Calculated properties

We ran rev-vdW-DF2 on the band of the Si-O stretch of OH bonded to Si (mixed with the motion of the slab's own bonds; the higher in wavenumber of 2 such; one mode per cell) at the reacting site after the step O-H* + HfCp(NMe2)3 → O-Hf(C5H5)(NMe2)2* + HNMe2 on α-cristobalite SiO2(101) with 4.9 single silanols per nm² (1.6 nm² cell) (remark: not checked against measurements; the product may have lower forms) and found that its infrared intensity per cell for polarization perpendicular to the surface is 64 km/mol.
When the reaction La(THF)* + 3 F* → La vacancy + LaF3(THF)(g) at a top La atom (originally bonded to 9 F) on LaF₃(0001) facet (1.33 nm² slab cell) is calculated with rev-vdW-DF2//r2SCAN+rVV10 (remark: not checked against measurements), the desorption energy of the etching product is 5.16 eV.
We ran rev-vdW-DF2//r2SCAN+rVV10 on the reaction HCl(g) → Cl(surface) + 1/2 H2(g) on initially clean β-Si₃N₄(101̄0) with 4.5 Cl/nm² adsorbed (1.32 nm² slab cell) (remark: not checked against measurements; a rebuilt layer, which a real surface needn't reach) and found that its mean energy change of the reaction on going from zero to this coverage is -1.63 eV.
When a Ga atom (bonded to 5 O; 3.73 Å from the defect) at an O vacancy holding one H (charge -1; as H on metal; the missing O was bonded to 1 In and 2 Zn; nearest metals Zn at 1.6 Å, Zn at 1.9 Å, In at 2.0 Å, Zn at 3.0 Å and Zn at 3.1 Å) in amorphous 1:1:2 indium-gallium-zinc oxide is calculated with LAK on r2SCAN geometries (remark: such values missed their lab check; a learned potential made the glass; it may ionize in a larger cell; metals trap two of the electrons, and in HSE06 such forms are almost never as stable as charge +1), the C_Q (e²qQ/h) of ⁷¹Ga is -28.5 MHz.
We ran transition-state theory with Eckart tunneling on r2SCAN-D4//ωB97X-D3(BJ) on the gas-phase reaction Ru(dmbd)(CO)2 + SiH3NHSiH3 → RuH(N(SiH3)2)(dmbd)(CO)2 (second reactant: a molecular model of an imide bridge; surface modeled: silicon nitride; dmbd: 2,3-dimethylbutadiene) (remark: not checked against measurements) and found that its log₁₀ of the rate coefficient in cm³ molecule⁻¹ s⁻¹ at 100 °C in the high-pressure limit is -24.4, its log₁₀ of the rate coefficient in cm³ molecule⁻¹ s⁻¹ at 200 °C in the high-pressure limit is -22.8, its log₁₀ of the rate coefficient in cm³ molecule⁻¹ s⁻¹ at 300 °C in the high-pressure limit is -21.6 and its log₁₀ of the rate coefficient in cm³ molecule⁻¹ s⁻¹ at 400 °C in the high-pressure limit is -20.8.
We ran DFT-r2SCAN on clean, flat fcc Ir(111) surface (p(1×1) cell) and found that its relative change of the spacing between the first and second atomic layers on relaxation is -2.2 %.
We ran r2SCAN on rescaled PBEsol geometries on a free-standing [111] nanowire (d = 0.73 nm) of platinum [Fm3̄m] (19 atoms in one repeat length) and found that its max. site magnetic moment is 0.62 μB, its lowest site magnetic moment (largest moment taken as positive) is 0.18 μB and its signed sum of atomic magnetic moments in the 19-atom cell is 4.58 μB.
We ran DFT-HSE06 on single hydrogen atom at an oxygen vacancy site in a-In₂O₃ (EF at the CBM, chemical potentials referenced to ½O₂ and ½H₂) (remark: a learned potential made the glass; not checked against measurements) and found that its std. dev. of formation energy over sites, q = +1 is 0.32 eV.
When a Ga atom (bonded to 4 O; to 5 O without the defect; 2.15 Å from the defect) at an O vacancy (charge +2; the missing O was bonded to 1 In, 2 Ga and 1 Zn; nearest metals Zn at 2.0 Å, In at 2.1 Å, Ga at 2.2 Å, Ga at 2.3 Å and In at 3.7 Å) in amorphous 3:1:2 indium-gallium-zinc oxide is calculated with DFT-r2SCAN (remark: such values missed their lab check; a learned potential made the glass; includes a lasting rearrangement of the glass), the C_Q (e²qQ/h) of ⁷¹Ga is -12.7 MHz and the asymmetry parameter of the nuclear quadrupole interaction is 0.69.
We ran r2SCAN+rVV10 on one Hf atom on free-standing graphene with a six-atom hole (one ring) whose 6 rim atoms are replaced by N (where it lands) (remark: the spin state depends on the k-mesh) and found that its atomic moment of hafnium by Hirshfeld analysis is 1.18 μB and its total magnetic moment is 1.96 μB.
We ran LAK on r2SCAN geometries on an O atom (bonded to 1 In and 2 Ga; 3.88 Å from the defect) at interstitial H (charge -1; as H on metal; nearest metals In at 1.8 Å, In at 2.1 Å, Ga at 2.9 Å, In at 3.0 Å and Ga at 3.4 Å) in amorphous In-Ga-Zn oxide (In:Ga:Zn = 2:3:1) (remark: such values missed their lab check; a learned potential made the glass; usually not the lowest form at this charge) and found that its ¹⁷O quadrupole coupling constant (C_Q) is 5.48 MHz.
When the reaction C2H5O* + H2 → EtOH + H* at a full inhibitor layer of ethanol (bound by EtOH → C2H5O* + ½ H2; 6.7 per nm²) on clean TiN (100) facet (in-plane cell area 1.78 nm²) is calculated with rev-vdW-DF2//r2SCAN+rVV10 (remark: r2SCAN+rVV10 missed its lab check on layers' densities and losses), the activation barrier from the adsorbed state is 0.43 eV, the ETS − E(separated reactants) is 0.47 eV, the ΔEr for forming the adsorbed products from the non-interacting reactants is 0.42 eV, the ΔE, separated reactants → separated products is 1.97 eV and the product desorption energy is 1.55 eV.
When the aqueous cleavage of the Si-Br bond of SiH2(SiH3)-Br (a cluster model of silicon after a halogen's etch) by OH⁻ (3 further explicit waters, etchant at 1 mol/L, direct path with no adduct) is calculated with ωB97M-V/C-PCM//B3LYP-D4 (remark: this method missed its lab check; no saddle was found, so a constrained structure stands in for it), the ΔG‡ relative to separated reactants (Si-O forming, Si-Br breaking, H transfer, 25 °C) is 35.9 kJ mol⁻¹.
When HI(a) + O(a) → OH(a) + I(a) on W(110) is calculated with rev-vdW-DF2 (remark: this method missed its lab check), the activation barrier with respect to the separately adsorbed reactants is 0.18 eV.
When an O atom (bonded to 1 In, 1 Ga and 1 Zn at 1.80 to 2.07 Å) in low-density a-InGaZnO₄ model with ρ = 4.75 g·cm⁻³ (melt-quench model no. 3, without defects) is calculated with HSE06 on r2SCAN geometries (remark: such values missed their lab check; a learned potential made the glass), the ¹⁷O quadrupole coupling constant (C_Q) is 5.98 MHz.
When the elementary step Co(CO)₂* + * → Co(CO)* + CO* on Si-terminated CoSi₂(111) is calculated with harmonic transition-state theory on RPBE//rev-vdW-DF2, the log10 of the forward rate coefficient in s⁻¹ at 200 °C is 12.4, the log10 of the forward rate coefficient in s⁻¹ at 300 °C is 12.5, the log10 of the forward rate coefficient in s⁻¹ at 400 °C is 12.5 and the 300 °C reverse rate constant per site at unit coverages, log10(k/s⁻¹) is 7.5.
We ran HSE06 on r2SCAN geometries on a Ga atom (bonded to 4 O; 3.75 Å from the defect) at an O vacancy holding one H (charge -1; as H on metal; the missing O was bonded to 1 Ga and 3 Zn; nearest metals Ga at 1.5 Å, Zn at 1.7 Å, Zn at 1.8 Å, Zn at 2.0 Å and Ga at 3.3 Å) in amorphous gallium-zinc oxide (1:1 Ga:Zn) (remark: such values missed their lab check; a learned potential made the glass; metals trap two of the electrons, and in HSE06 such forms are almost never as stable as charge +1; the sign means little, as η is near 1) and found that its C_Q (e²qQ/h) of ⁷¹Ga is -21.7 MHz.
When zinc blende Al₀.₇₅Sc₀.₂₅N doped with Si on 12.5% of cation sites, charge-compensated by cation vacancies on 4.17% of cation sites (zero stress, one Al₂₈Sc₁₂Si₆N₄₈ special quasirandom structure (SQS)) is calculated with HSE06 on r2SCAN+rVV10 geometries (remark: not checked against measurements), the ΔEv relative to wurtzite (anion alignment) is -0.02 eV and the conduction band minimum relative to that of the wurtzite phase, anion-aligned is -0.94 eV.
We ran r2SCAN+rVV10 on one W atom on a free-standing trigonal-prismatic (1H) MoSe₂ monolayer missing one Se atom from its upper face (as adsorbed, bottom-side approach) (remark: the spin state depends on the k-mesh) and found that its atomic moment of tungsten by Hirshfeld analysis is 0.66 μB and its total magnetic moment is 2 μB.
We ran harmonic transition-state theory on r2SCAN+rVV10//rev-vdW-DF2 on the BH₃* + Cl* → BH₂* + HCl* step on the (111) surface of Ni (remark: the same calculation in rev-vdW-DF2 missed its lab check on barriers; probably too high; only an estimate, as no saddle converged) and found that its log₁₀(k1/s⁻¹), forward step, per site with θ = 1 for each adsorbed reactant, T = 200 °C is -6.7, its log₁₀(k1/s⁻¹), forward step, per site with θ = 1 for each adsorbed reactant, T = 300 °C is -2.6, its log₁₀(k1/s⁻¹), forward step, per site with θ = 1 for each adsorbed reactant, T = 400 °C is 0.3 and its 300 °C reverse rate constant per site at unit coverages, log10(k/s⁻¹) is 12.2.
We ran RPBE on rescaled r2SCAN geometries (VASP) on Ta substituting for Al at an intrinsic stacking fault (ISF) on (111) in aluminium [Fm3̄m] (ΔE = E(site) − E(bulk site)) (remark: not checked against measurements; the reference site may not be converged) and found that its E_site at d = 1.2 Å from the fault center (hexagonal layer) is -0.056 eV and its segregation energy in a cubic-stacked layer 3.5 Å from the fault centre is 0.035 eV.
We ran CCSD(T)//ωB97X-D3(BJ) on the gas-phase dissociation SeOCl2 → SeOCl + Cl (remark: not checked against measurements) and found that its bond cleavage energy at 0 K is 2.20 eV.
We ran rev-vdW-DF2 on the elementary step *SiN → *N + *Si on Rh(211) (remark: not checked against measurements) and found that its ΔEr (each adsorbed species calculated separately) is -0.61 eV.
We ran detailed balance with unit sticking on optB88-vdW//rev-vdW-DF2 on the BBr₃ adsorbate on Mo(111) (remark: the same calculation in rev-vdW-DF2 missed its lab check on binding energies; some starts fell apart, so it may be short-lived) and found that its log10 of the desorption rate constant in s⁻¹ at 200 °C is -16.0, its log10 of the desorption rate constant in s⁻¹ at 300 °C is -10.4 and its log10 of the desorption rate constant in s⁻¹ at 400 °C is -6.5.
When the elementary step Al(C₂H₅)Cl₂* → Al(C₂H₅)Cl* + Cl* at the Al/Sc-terminated (111) surface of Al₃Sc is calculated with r2SCAN+rVV10//rev-vdW-DF2 (remark: this method puts whole depositions too far uphill), the ΔEr (each adsorbed species calculated separately) is -0.22 eV.
When the reaction H2* → 2 H* on Si-terminated TiSi(210) (axes b < c < a) is calculated with RPBE//rev-vdW-DF2 (remark: not checked against measurements), the ΔEr (each adsorbed species calculated separately) is 0.01 eV.
We ran CCSD(T)//ωB97X-D3(BJ) on dissociative electron attachment to gas-phase WF₃(OH) yielding F⁻ and WF₂(OH) (remark: not checked against measurements; a ground state's spin is unsure) and found that its thermodynamic threshold (T = 0 K) is 2.17 eV.
When tetragonal (P42/nmc) Hf0.5Zr0.5O2 with Be on 3.12% of the cation sites and compensating vacancies on 1.56% of the O sites (clamped to the polar phase's (111) plane at -2% biaxial strain, in its own lowest orientation, one quasi-random Zr16Hf15BeO63 cell) is calculated with DFT-PBEsol (remark: not checked against measurements; the tetragonal cell is distorted, and is tetragonal only on average), the shortest axis of the pseudocubic unit cell is 5.067 Å, the second-longest pseudocubic lattice parameter is 5.079 Å and the longest pseudocubic lattice parameter is 5.187 Å.
When water-induced Ge–O bond scission in the SiGe-oxide model cluster Ge(OH)₃-OSi(OH)₃ in aqueous media (+3 explicit H2O, pure H2O, associative) is calculated with LC-ωPBE-D3(BJ)/SMD//B3LYP-D4 (remark: this method missed its lab check; in ωB97M-V/SMD it lies below a neighboring minimum, so is no barrier from that side), the Gibbs free energy of the first transition state (Ge-O bond formation) relative to the separated reactants at 25 °C is 24.4 kJ mol⁻¹, the Gibbs energy ΔG at 25 °C of transition state 2 (2 hydrogen transfers) referenced to infinitely separated reactants is 46.2 kJ mol⁻¹ and the free energy of the H-transfer transition state TS3 relative to the isolated reactants at 25 °C is 47.1 kJ mol⁻¹.
When an O atom (neighbours Ga at 1.84 Å (which has 4 O), In at 2.16 Å (3 O), In at 2.17 Å (5 O); 3.11 Å from the defect) at interstitial H (charge 0; as a hydroxyl; nearest metals Ga at 2.4 Å, Ga at 2.6 Å, In at 2.7 Å, In at 2.8 Å and Ga at 2.8 Å) in amorphous indium-gallium oxide (1:1 In:Ga) is calculated with HSE06 on r2SCAN geometries (remark: not checked against measurements; a learned potential made the glass; this form is never the stable one in HSE06), the isotropic ¹⁷O hyperfine constant a_iso is -45.8 MHz, the principal value of A(¹⁷O) with the smallest magnitude is -33.8 MHz, the principal value of A(¹⁷O) with the second-largest magnitude is -34.3 MHz and the oxygen-17 principal hyperfine parameter A of largest magnitude is -69.2 MHz.
When an O atom (neighbours In at 2.04 Å (which has 5 O), In at 2.07 Å (6 O), In at 2.14 Å (6 O), In at 2.45 Å (7 O)) in amorphous 10:1:1 indium-gallium-zinc oxide (quenched configuration 4, free of defects, after an energy-lowering rearrangement, broadening width 1 eV, measured ZnO peak used as the energy calibration standard) is calculated with r2SCAN with a full core hole (remark: not checked against measurements; a learned potential made the glass), the O K-edge σ_abs at peak 1 of 3 is 1.05 Mb, the O K-edge XAS intensity at the top of peak 2 of 3 (as a cross section) is 0.90 Mb and the oxygen K-edge X-ray absorption cross section at peak 3 of 3 is 0.36 Mb.
We ran ωB97M(2)//PBE0-D3(BJ) on the gas-phase reaction Se(NEtMe)2 → Se(NHMe)(NEtMe) + C2H4 (remark: not checked against measurements) and found that its Δ‡H at 298 K (one step) is 271.2 kJ mol⁻¹.